First-principles data

At the r²SCAN+rVV10 level, a bromine dopant on an antimony site in zinc-blende indium monoantimonide shows a bromine Bader net charge at a total defect charge of +2 of -0.63 e.
At the r²SCAN level, a bromine dopant on an oxygen site in alpha-beryllium monoxide (remark: may be far off, from a poor partition) shows a bromine Bader net charge at a total defect charge of +1 of -0.86 e, a bromine Bader net charge at a total defect charge of 0 of -0.87 e and a bromine Bader net charge at a total defect charge of -1 of -0.88 e.